Simulation summary

r2SCAN predicts that the fcc Cu Σ11 (113)[1-10] symmetric tilt GB with W at the boundary (substitutional at Cu site, 4.72 solute atoms/nm²) has a d_min(W-Cu) of 2.54 Å, a Q_Bader of solute W of 0.58 e and an expansion normal to the boundary relative to the clean boundary of 0.14 Å.